Simulation summary

According to r2SCAN, ordered Ti0.75Zr0.25 in P-6m2 has a ρλ figure of merit for basal-plane transport of 13.58 10⁻¹⁶ Ω m² and a (ρλ)_c of 21.95 10⁻¹⁶ Ω m².
According to r2SCAN, AsGa6N2P2Sb in P1 (lattice parameters set to Al6N2P2SbAs values) has a lowest ω_opt(Γ) (< 0 if imaginary) of 73.50 1/cm.
At the DD-RSH-CAM+SOC level, beryllium zinc lead telluride (BeZnPbTe3) in Cc shows a computed Eg^dir of 1.705 eV.
At the PET-OMat-S (machine-learned potential) level, ordered AgCdInTe0.5Se2.5 in P1 shows a Hill-averaged shear modulus GH of 13.45 GPa, a Young's modulus (Voigt–Reuss–Hill average) of 36.42 GPa, a νH of 0.354, a speed of sound (longitudinal, polycrystalline) of 3.309 km s⁻¹, a polycrystalline shear wave velocity of 1.572 km s⁻¹ and a Debye temperature from elastic constants of 168.8 K.